formula; space group; system; method; remark; result
TiPtNiAl3(010) surface; #38; 7.8 Å film; PBEsol; -; "average nearest-neighbour interatomic distance 2.582 Å; film thickness (nucleus to nucleus) 6.097 Å; min. internuclear distance 2.444 Å"
rhombohedral bismuth(III) selenide; #166; freestanding sheet, 3 layers; PBE+D3(BJ); -; "average nearest-neighbour interatomic distance 2.904 Å; geometric thickness (center to center of the outermost atoms) 26.03 Å; mean interlayer spacing ⟨d⟩ 9.508 Å"
CrAu4(110) surface; #87; 4.6 Å film; PBE; -; "average nearest-neighbour interatomic distance 2.769 Å; film thickness (nucleus to nucleus) 3.334 Å; min. internuclear distance 2.753 Å"
rock-salt rubidium bromide(110) surface; -; 7.3 Å film; PBEsol; -; "average nearest-neighbour interatomic distance 3.368 Å; film thickness (nucleus to nucleus) 4.743 Å; min. internuclear distance 3.349 Å"
NiCuAl(110) surface; #107; 12.3 Å film; PBEsol; -; "average nearest-neighbour interatomic distance 2.427 Å; film thickness (nucleus to nucleus) 10.50 Å; min. internuclear distance 2.348 Å"
CaSeO4; I41/a; (001) surface, 11.6 Å film; PBEsol; -; "average nearest-neighbour interatomic distance 1.785 Å; film thickness (nucleus to nucleus) 10.58 Å; min. internuclear distance 1.654 Å"
CaMgS2; R-3m; (10-10) surface, 5.6 Å film; PBE; -; "average nearest-neighbour interatomic distance 2.552 Å; film thickness (nucleus to nucleus) 5.344 Å; min. internuclear distance 2.437 Å"
KMo3S3(0001) surface; #176; 4.4 Å film; LDA; -; "average nearest-neighbour interatomic distance 2.480 Å; film thickness (nucleus to nucleus) 2.108 Å; min. internuclear distance 2.382 Å"
CuInSSe(11-20) surface; #156; 6.0 Å film; PBE; -; "average nearest-neighbour interatomic distance 2.384 Å; film thickness (nucleus to nucleus) 4.576 Å; min. internuclear distance 2.312 Å"
VFe2Co; P4/mmm; (110) surface, 6.1 Å film; PBEsol; doubtful; "average nearest-neighbour interatomic distance 2.389 Å; film thickness (nucleus to nucleus) 4.099 Å; min. internuclear distance 2.357 Å"
WCoSi; Pnma; (100) surface, 12.0 Å film; PBEsol; -; "average nearest-neighbour interatomic distance 2.333 Å; film thickness (nucleus to nucleus) 11.71 Å; min. internuclear distance 2.208 Å"
Co2Pd(11-20) surface; #164; 5.3 Å film; PBE; -; "average nearest-neighbour interatomic distance 2.415 Å; film thickness (nucleus to nucleus) 4.199 Å; min. internuclear distance 2.330 Å"